Computed values

1. ordered IrI₂.₅Br₀.₅ [Cm]: r2SCAN+rVV10 volume 32 Å³ per atom
2. ordered Sn₀.₄₃₇₅Si₀.₅₆₂₅ [Cm], Al atom occupying a Si lattice site (AlSi) (site 3 of 9), 1 in every 27 substituted: PBEsol substitution energy 0.4 eV
3. yttrium sulfide (YS₂) [C2/m], (010)-oriented surface, 8.5 Å thin film: r2SCAN+SOC (remark: doubtful: it includes the strain energy of another functional's geometry) surface energy 0.8 J/m²
4. ScAuGa intermetallic [P-6m2]: r2SCAN+SOC density of states within about 0.4 eV of the Fermi level 0.439 states/eV per atom